Within r²SCAN+rVV10 with HSE06 band edges, a cubic LaS(100) contact on trigonal SrZn2As2(10-11) (remark: this method failed a lab check: a barrier's change between two metals on one substrate) is found to have an n-type SBH of 0.22 eV and a p-type SBH of 0.86 eV.